formula	symmetry	theory	result
Ba3Fe2Ta6O21	C2/c, No. 15	r2SCAN+U shifted to the HSE06 gap	refractive index at 589 nm (at 28° from a) 2.13; refractive index at 589 nm (along b) 2.15; refractive index at 589 nm (at 28° from c) 2.15
C8H8CuN6O4	P2_1/c, No. 14	r2SCAN+rVV10 shifted to the HSE06 gap	refractive index at 589 nm (along b) 1.68; refractive index at 589 nm (at 50° from a) 2.02; refractive index at 589 nm (at 34° from c) 2.15